PtGe3Se3Te (P4/mmm) by DFT-r2SCAN → mean density of states in a window of roughly ±0.2 eV centred on EF 0.267 states/eV per atom
NiCoGeSi (Pm), +6.75% shear, axes [001] and [010] by DFT (LDA) → mean density of states in a window of roughly ±0.2 eV centred on EF 0.383 states/eV per atom
Cu3NiPt2 (Cm), ε_biax = -3% in the (001) plane by DFT-PBEsol (remark: doubtful: the average over energy may be far from the value at the Fermi level itself, and can even change the other way) → mean density of states in a window of roughly ±0.2 eV centred on EF 0.697 states/eV per atom
Nb4TiCN4 (R3m) by r2SCAN+D3(BJ)-ATM → mean density of states in a window of roughly ±0.2 eV centred on EF 0.420 states/eV per atom
Nb2HfN3 (P-3m1) by DFT-PBEsol → mean density of states in a window of roughly ±0.2 eV centred on EF 0.420 states/eV per atom
δ′-Ti2N, ε_biax = +1.5% in the (001) plane by DFT (LDA) → mean density of states in a window of roughly ±0.2 eV centred on EF 0.435 states/eV per atom, energy relative to the unstrained structure 8.506 meV atom⁻¹, average of the two in-plane principal stresses (tension taken as positive) 7.083 GPa
TiN (F-43m) by revPBE → mean density of states in a window of roughly ±0.2 eV centred on EF 0.448 states/eV per atom, average Fermi velocity 4.919 10⁵ m/s, GH 78.66 GPa, Young's modulus (Voigt–Reuss–Hill average) 207.4 GPa, energy relative to the rock-salt phase 290.6 meV atom⁻¹; vs observed: TiN (Fm-3m): shear modulus 176.2 GPa, Young's modulus 340 GPa
Al3CuRu4Nb2 (Amm2), ε_biax = -0.8% in the (010) plane by DFT-PBEsol → mean density of states in a window of roughly ±0.2 eV centred on EF 0.542 states/eV per atom, energy relative to the unstrained structure 2.094 meV atom⁻¹, average of the two in-plane principal stresses (tension taken as positive) -2.861 GPa
VW2HfN2 (P4mm) by DFT-r2SCAN → mean density of states in a window of roughly ±0.2 eV centred on EF 0.400 states/eV per atom
CuMg3O4 (Pm-3m), ε_biax = +1% in the (001) plane by LAK → mean density of states in a window of roughly ±0.2 eV centred on EF 0.174 states/eV per atom
AgTa (P4/nmm) by DFT (LDA) → mean density of states in a window of roughly ±0.2 eV centred on EF 0.807 states/eV per atom, average Fermi velocity 3.994 10⁵ m/s
NbScTe2 (P-3m1) by optB86b-vdW → mean density of states in a window of roughly ±0.2 eV centred on EF 0.492 states/eV per atom, average Fermi velocity 2.632 10⁵ m/s
TaSrSe2 (P-6m2) by DFT (LDA) → mean density of states in a window of roughly ±0.2 eV centred on EF 0.551 states/eV per atom, average Fermi velocity 3.482 10⁵ m/s
CdI2-type TiTe2 by PBE+D3(BJ) → mean density of states in a window of roughly ±0.2 eV centred on EF 0.474 states/eV per atom, average Fermi velocity 4.568 10⁵ m/s
GaSbTe3 (R3m) by DFT (LDA) → mean density of states in a window of roughly ±0.2 eV centred on EF 0.347 states/eV per atom, C11 67.69 GPa, C12 38.79 GPa, C13 29.46 GPa, C33 44.89 GPa, C44 -1.12 GPa
NiAgCo6 (P-6m2) by vdW-DF-C09 → mean density of states in a window of roughly ±0.2 eV centred on EF 0.846 states/eV per atom, spin polarization ratio near the Fermi energy -64.66 %, largest local spin magnetic moment μ_spin 1.653 μ_B
TiHf3C3N (R3m), -0.5% biaxial strain in the (0001) plane by DFT-PBEsol → mean density of states in a window of roughly ±0.2 eV centred on EF 0.194 states/eV per atom, energy relative to the unstrained structure 1.095 meV atom⁻¹, average of the two in-plane principal stresses (tension taken as positive) -2.935 GPa
SiSn (Fm-3m), ε_biax = +0.75% in the (001) plane by DFT-PBE → mean density of states in a window of roughly ±0.2 eV centred on EF 0.550 states/eV per atom, average Fermi velocity 12.54 10⁵ m/s, energy relative to the unstrained structure 1.534 meV atom⁻¹, average of the two in-plane principal stresses (tension taken as positive) 1.359 GPa
CaCuO2 (P4/mmm), +2.4% biaxial strain in the (001) plane by DFT-PBE → mean density of states in a window of roughly ±0.2 eV centred on EF 0.220 states/eV per atom, average Fermi velocity 5.653 10⁵ m/s, energy relative to the unstrained structure 17.67 meV atom⁻¹, average of the two in-plane principal stresses (tension taken as positive) 9.153 GPa
PbZrSi3Ge5 (P1) by DFT (LDA) → mean density of states in a window of roughly ±0.2 eV centred on EF 0.380 states/eV per atom
NiGeSTe (R3m), keeping the SnGeSTe lattice by DFT-PBE → mean density of states in a window of roughly ±0.2 eV centred on EF 0.997 states/eV per atom, average Fermi velocity 2.342 10⁵ m/s
TiMoSe2Te2 (P3m1) by LAK → mean density of states in a window of roughly ±0.2 eV centred on EF 0.210 states/eV per atom
ZrTaSiPb (Pmmm), P = 12 GPa by revTPSS → mean density of states in a window of roughly ±0.2 eV centred on EF 0.493 states/eV per atom
Ti2Cl3I3 (Amm2), +0.5% uniaxial strain along [100] by PBE+D3(BJ) (remark: doubtful) → mean density of states in a window of roughly ±0.2 eV centred on EF 0.566 states/eV per atom, spin polarization ratio near the Fermi energy 47.99 %
Mo3WN4 (Fmm2), uniaxial strain ε = -0.8% along [010] by DFT-PBEsol → mean density of states in a window of roughly ±0.2 eV centred on EF 0.545 states/eV per atom, energy relative to the unstrained structure 1.128 meV atom⁻¹, uniaxial stress (+ tensile, − compressive) -4.532 GPa
Pd (Fm-3m) by DFT-PBEsol → mean density of states in a window of roughly ±0.2 eV centred on EF 2.053 states/eV per atom, average Fermi velocity 3.063 10⁵ m/s
TiAl (P2/m) by rev-vdW-DF2 → mean density of states in a window of roughly ±0.2 eV centred on EF 0.698 states/eV per atom
PtCo2Si6 (P-3m1), keeping the Co2NiSi6 lattice by rSCAN → mean density of states in a window of roughly ±0.2 eV centred on EF 0.199 states/eV per atom
Re3Rh5 (Pmm2) by DFT (LDA) → mean density of states in a window of roughly ±0.2 eV centred on EF 0.913 states/eV per atom
VScB4 (Pmmm) by MS2 → mean density of states in a window of roughly ±0.2 eV centred on EF 0.199 states/eV per atom
SnHfS4 (C2/m), uniaxial strain ε = -2.4% along [001] by DFT (LDA) → mean density of states in a window of roughly ±0.2 eV centred on EF 0.092 states/eV per atom
ZrHfSe2Te2 (Pm), -2.4% strain along the [001] axis, no transverse cell relaxation by DFT (LDA) → mean density of states in a window of roughly ±0.2 eV centred on EF 0.239 states/eV per atom, energy relative to the unstrained structure 5.306 meV atom⁻¹, uniaxial stress (+ tensile, − compressive) -2.548 GPa